Simulation summary

BaLa5Al2N2 (P4/mmm) | DFT-r2SCAN | ΔEf: -0.78 eV atom⁻¹
tetragonal Sc2O2Te (I4/mmm, tetragonal) | DFT-r2SCAN | ΔEf: -3.00 eV atom⁻¹
Cs5Ba4Nb4O16 (Cmcm) | r2SCAN+rVV10 | ΔEf: -2.80 eV atom⁻¹
trigonal Na2MgSbBr (P-3m1, trigonal) | optB86b-vdW | ΔEf: -0.90 eV atom⁻¹